## Sr₂Pt₄Al₃Sn [P-4m2, #115]
r²SCAN results
reflectance (450 nm): 59 %
reflectance (550 nm): 65 %
reflectance (633 nm): 65 %
reflectance (650 nm): 65 %

## gadolinium bismuthide [Fm-3m, #225]
r2SCAN+rVV10 results
reflectance (450 nm): 40 %
reflectance (550 nm): 39 %
reflectance (633 nm): 43 %
reflectance (650 nm): 42 %

## YSnBi₂ [P4/mmm, #123]
r2SCAN+rVV10 results
reflectance (450 nm): 54 %
reflectance (550 nm): 59 %
reflectance (633 nm): 64 %
reflectance (650 nm): 64 %

## Zr₂InN [Cmcm, #63]
r²SCAN results
reflectance (450 nm): 51 %
reflectance (550 nm): 50 %
reflectance (633 nm): 50 %
reflectance (650 nm): 51 %